First-principles data

H-passivated Si(111) (initially one H per top-layer Si) with HF added at a coverage of 3.5 nm⁻², recoil ejection of SiH2F from the surface, recoil group: whole SiH₂F, direction: outward normal, surface attachment: 1 Si-Si bond, depth of group's Si below highest atom: 0.64 Å, cell: 1.15 nm², temperature: 0 K by r2SCAN meta-GGA (remark: Bader's method divides the host's own bonds unreliably) => Bader charge of the kicked Si (before the kick) 2.04 e, mean Bader charge of the Si bonded to it (before the kick) 0.58 e
2×1-reconstructed Si₀.₅Ge₀.₅(100) with one H on each dimer atom, modified by adding O at 6.5 per nm², recoil ejection of SiHO2 from the surface, kick along the outward normal to the group SiHO2 as a whole with ligands that it shared with its neighbours, which has 1 Si-O, 1 O-Ge and 1 O-Si bonds to the surface and whose Si lies 1.21 Å below the highest atom, 1.22 nm² cell at 0 K by r2SCAN meta-GGA (remark: Bader's method divides the host's own bonds unreliably) => Bader charge of the kicked Si (before the kick) 3.07 e, mean Bader charge of the Ge bonded to it (before the kick) 0.76 e, mean Bader charge of the Si bonded to it (before the kick) 2.58 e